Formula  Symmetry  Case  Functional  Remark  Result
Ni(CO)4 adsorbed on hydroxylated α-Al2O3(0001), with 15.3 bridging OH per nm²  -  coverage 0.73 per nm², intact  HSE06-D3//r²SCAN+rVV10  not checked against measurements  adsorption energy E_ads (negative = exothermic) -0.59 eV
ZnInGaO4  R3m  zinc-site chromium, modeled as ordered, net defect charge +2 e, 2S = 2, defects at 1 × 10²⁶ m⁻³, scattering by free carriers omitted  PBEsol (partly with r²SCAN force constants) + T-matrix and Boltzmann transport  the same calculation in r2SCAN missed its lab check on dopants that give free carriers; the defect's scattering is probably a little low; leaves out scattering by the defect's spin or reorientation; the real, disordered material conducts heat much less well  phonon thermal conductivity normal to the c-axis at 300 K 21.5 W/mK; lattice thermal conductivity along the c axis at 300 K 16.4 W/mK
SiMe4 adsorbed on bare Cu(111)  -  coverage 1.14 per nm², intact  r²SCAN+rVV10  this method missed its lab check  adsorption energy E_ads (negative = exothermic) -0.47 eV
a free-standing (111) film of 5 cation layers cut from monoclinic (P21/c) HfO2  -  with 1 × (O replaced by 2 F) on each face per 49 Å² cell  r²SCAN+rVV10  not checked against measurements  mean effective coordination number CN_eff for cation plane 1 from the top surface and its counterpart from the bottom surface 5.8; mean effective coordination number CN_eff for cation plane 2 from the top surface and its counterpart from the bottom surface 6.7; mean effective coordination number CN_eff for cation plane 3 from the top surface and its counterpart from the bottom surface 6.7
gas-phase dissociative electron attachment e⁻ + RhCp(SMe2) → Rh(SMe2) + Cp⁻  -  -  ωB97M-V//ωB97X-D3(BJ)  not checked against measurements; a ground state's spin is unsure  minimum energy thermochemically required for the reaction at 0 K 1.29 eV
Si2H6(ads) on the mixed Sc–Si termination of ScSi(010) (unit cell edges c < a < b)  -  -  detailed balance with unit sticking on r²SCAN+rVV10//rev-vdW-DF2  the same calculation in rev-vdW-DF2 missed its lab check on binding energies  log₁₀ of the desorption rate coefficient in s⁻¹ at 200 °C -3.2; log₁₀ of the desorption rate coefficient in s⁻¹ at 300 °C 0.4; log₁₀ of the desorption rate coefficient in s⁻¹ at 400 °C 2.9
pair of neutral Si and Cl atoms in vacuum  -  lowest-energy state found, separate α and β spatial orbitals  scalar-relativistic CCSD(T)  unlike r2SCAN's  number of unpaired electrons (n_α − n_β) at r = 0.5 Å 1
H-Si(110) surface with each top Si atom singly terminated  -  etch step (*Si)(*SiH)SiF2 + HF(g) + HF(g) → (*SiH)SiF3 + *SiH + HF(g) (HF breaking the Si-Si back bond, with a second HF as the proton's relay; once the site has reacted with 1 HF), 1.25 nm² supercell  RPBE//r²SCAN+rVV10  r2SCAN+rVV10 missed its lab check on barriers; a higher saddle may lie on the way  activation energy E_a with respect to the adsorbed reactant state 1.53 eV; barrier height relative to the separated reactants 1.23 eV; ΔE‡_rev (from an intermediate) 3.13 eV
Σ17 (530)[001] symmetric tilt grain boundary in rock-salt TiN  -  -  DFT-r2SCAN  -  closest N-N approach 2.65 Å; minimum N–Ti separation 1.96 Å; closest Ti-Ti approach 2.74 Å
the asymmetric 70.5° tilt grain boundary about [110], (0 0 1)/(-2 2 1) in CsCl-type NiAl  -  -  DFT-r2SCAN  not checked against measurements  grain boundary energy (γ_gb) 0.65 J m⁻²
the gas-phase dissociation InH(OtBu)⁻ → In(OtBu) + H⁻  -  -  ωB97M-V//ωB97X-D3(BJ)  not checked against measurements  ΔE_diss(0 K) 2.02 eV
NiSi2  Fm-3m  missing nickel atom  RPBE + dilute-defect thermodynamics  the same calculation in r2SCAN missed its lab check on diffusion in compounds; which defect holds an off-stoichiometry is unsure  Arrhenius formation energy at 300 °C at exact stoichiometry 0.76 eV; effective defect formation energy E_f,eff from the local Arrhenius slope of concentration at 300 °C, off-stoichiometric with 0.2 at.% excess Ni 1.39 eV; effective defect formation energy E_f,eff from the local Arrhenius slope of concentration at 300 °C, off-stoichiometric with 0.2 at.% excess Si 0.07 eV
the reaction H2* → 2 H* on Ru(10-15) precovered with 5.9 C2H5 per nm²  -  1.35 nm² cell  rev-vdW-DF2  the barrier may be too high, as the path starts above the reactants' lowest state; counts from the reactant's rearranged layer; the top may be too high, as its layer is in a higher form than the reactant's; the search may have missed a lower arrangement of the layer  transition-state H–H bond length for the bond being broken 1.02 Å; transition-state imaginary-mode wavenumber with immobile slab atoms, sign dropped 274 cm⁻¹; net Bader charge on the adsorbate in the activated complex -0.11 e; ZPE correction to the forward barrier -0.06 eV
wurtzite AlN with 4.17% Sr and 4.17% Sn on the cation sublattice  -  σ = 0, Al44Sr2Sn2N48 SQS (one configuration), lowest path found for P reversal of 48 f.u., no constraint on the path  DFT-r2SCAN  not checked against measurements  activation barrier for ferroelectric switching 80.5 meV per formula unit
monolayer PtS2 on monolayer GaS in antiparallel AbbA CbA stacking  -  stacking order: bottom → top, anions: uppercase, in-plane lattices: strained to match  optB86b-vdW  not checked against measurements  E_VBM − E_vac (top side) -6.178 eV; CBM energy referenced to the top-surface vacuum level -4.746 eV
clean cobalt (0001) surface  -  reaction Ru(tmm)(CO)3 → Ru(tmm)(CO)2* + CO* (Ru(tmm)(CO)3 = tricarbonyl(trimethylenemethane)ruthenium) at a full inhibitor layer of (dimethylamino)trimethylsilane (bound by SiMe3(NMe2) → SiC5H14N* + ½ H2; 2.0 per nm²), 1.47 nm² surface unit cell  r²SCAN+rVV10  not checked against measurements; the inhibitors move aside, over an unknown barrier; the top may be a constrained point on the way into the layer  TS energy relative to separated reactants -0.23 eV; E_TS(inhibited) − E_TS(uninhibited), each at its best site 2.45 eV